formula & space group & functional & frequency of the lowest Γ-point optical mode (negative values denote imaginary frequencies) [cm^-1] \\
\hline
PtIrNi & P3m1, #156 & SevenNet-0 (machine-learned potential) & 32.15 \\
Co$_{5}$B$_{2}$ & C2/c, #15 & PBEsol & 109.5 \\